{"formula": "Cd6RuPtC2", "sg": "P4/mmm", "xc": "DFT (PBE)", "density of states within about 0.2 eV of the Fermi level [states/eV per atom]": 0.642, "spin polarisation near the Fermi level [%]": -36.72, "largest spin moment on one atom [μB]": 0.859}
{"formula": "WMoTe4", "sg": "P-6m2", "xc": "rev-vdW-DF2", "energy of formation [eV/atom]": -0.15}
{"formula": "Al5 Pt1", "sg": "P4/mmm", "case": "lattice fixed to that of NiAl5", "xc": "DFT (LDA)", "density of states within about 0.2 eV of the Fermi level [states/eV per atom]": 0.380}
{"formula": "ordered ZrS1.5Te0.5", "sg": "Pmn2_1", "xc": "DFT (LDA)", "remark": "doubtful", "density of states within about 0.4 eV of the Fermi level [states/eV per atom]": 0.393}